First-principles data

| compound | symmetry | case | method | e²qQ/h for ¹¹B [MHz] | ∫(ρ↑ − ρ↓) dV over the atom's Voronoi cell [electrons] |
|---|---|---|---|---|---|
| boron nitride | F4̄3m | Ti_B, charge -1, spin 1, about Td symmetry, nucleus: B with 4 N at 1.56 to 1.57 Å, 4.42 Å from the atom with the most spin, mean of 24 alike | r²SCAN on HSE06 geometries | -0.07 | 0.002 |